First-principles data

Calculations on the reaction O-H* + Mo(PhEt)2 → O-Mo(PhEt)(PhEt·H)* (Mo(PhEt)2 = bis(ethylbenzene)molybdenum) at a full inhibitor layer of acetylacetone (enol) (bound by Hacac + OH* → C5H7O2* + H2O; 3.6 per nm²), less one molecule per cell, on amorphous Al2O3 with 7.2×10¹⁴ OH/cm² (surface cell area 1.11 nm², p = 10 Pa) with transition-state theory on r2SCAN+rVV10 (remark: not checked against measurements; a lower path may exist; an unconfirmed saddle; crowded by its periodic images; one patch of a glass that a learned potential made; the slab has a lower form; with estimated vibrations) yield a lg(A/s⁻¹) for the forward reaction of the adsorbed reactant, T = 250 °C of 12.2 and a log10 of the rate constant from the adsorbed state in s⁻¹ at 250 °C of -17.4.
With PBE0-D3(BJ) on r2SCAN+rVV10 geometries, we obtain for the reaction Al-O + H2O → Al-OH + H-O of one molecule with one Al-O bond in HfAl2O5 glass (at one 1.71 Å bond chosen for a low-energy saddle point, where the Al under attack has 4 O neighbours and the leaving O has 2 Al and 1 Hf, its other bonds lying at 123° and 128° to this one) (remark: a learned potential made the glass; the attacked bond doesn't fully break) a theoretical zone-centre energy gap of the cell at the reaction's saddle point of 6.71 eV and a theoretical supercell band gap at Γ in the product state of 6.69 eV.
With r2SCAN+rVV10//rev-vdW-DF2, we obtain for SiBr2N(CH3)2* → N(CH3)2* + SiBr2* on Si-terminated C54-TiSi2(111) (remark: not checked against measurements) a ΔE_rxn (species adsorbed separately) of 0.33 eV.
With TASK on r2SCAN geometries, we obtain for crystalline silicon (Fd-3m) doped to 1.5×10²¹ cm⁻³ with substitutional aluminum (3.12 atomic percent) (periodically repeated neutral dopants, lattice constants fixed at the undoped r2SCAN values, no SOC) (remark: not checked against measurements) a depth of the Fermi level below the VBM of 0.397 eV and a distance of the Fermi level below the bottom of the conduction band of 1.316 eV.